DFT results

When a surface Zn atom (bonded to 4 O; 1.3 Å below the adsorbate-free surface's top heavy atom; one of 3 alike) beside the adsorbed product of the step O-H* + InEt3 → O-InEt2* + C2H6 on hydroxylated (0001) surface of wurtzite ZnO with 5.6 bridging OH groups per nm² (coverage 0.92 per nm²) is calculated with r2SCAN+rVV10 (remark: the slab has an unscreened polarization field; the product may have lower forms), the shortest bond length Zn-O is 1.96 Å and the longest bond length Zn-O is 2.06 Å.